DFT results

We ran r2SCAN molecular dynamics on the germanium recoil atom in Ge (germanium) (Fd-3m, no. 227) (bonded to 4 Ge, 144-atom cell at 0 K, kicked along [-1 -0.52 -0.09], 43° from pointing at a bonded neighbour, on a line that passes 1.2 Å from the Ge atom 3.8 Å ahead, one trajectory after a recoil of 17.2 eV) and found that its displacement of the primary knock-on atom from its lattice site at 62.21 fs is 2.98 angstrom, its displacement of the primary knock-on atom from its lattice site at 87.85 fs is 3.18 angstrom, its displacement of the primary knock-on atom from its lattice site at 131.15 fs is 3.33 angstrom, its displacement of the primary knock-on atom from its lattice site at 198.65 fs is 3.41 angstrom, its displacement of the primary knock-on atom from its lattice site at 301.12 fs is 3.46 angstrom and its displacement of the primary knock-on atom from its lattice site at 447.12 fs is 4.37 angstrom.
When a recoiling Si atom in Si (Fd-3m) (bonded to 4 Si, 144-atom cell at 0 K, kicked along [-1 0.03 0.54], 40° from pointing at a bonded neighbour, on a line that passes 1.1 Å from the Si atom 3.7 Å ahead, one trajectory after a recoil of 24.8 eV) is calculated with r2SCAN molecular dynamics, the displacement of the primary knock-on atom from its lattice site at 3.47 fs is 0.45 angstrom, the displacement of the primary knock-on atom from its lattice site at 5.26 fs is 0.67 angstrom, the displacement of the primary knock-on atom from its lattice site at 8.09 fs is 1.00 angstrom, the displacement of the primary knock-on atom from its lattice site at 11.15 fs is 1.33 angstrom, the displacement of the primary knock-on atom from its lattice site at 16.53 fs is 1.88 angstrom and the displacement of the primary knock-on atom from its lattice site at 24.68 fs is 2.62 angstrom.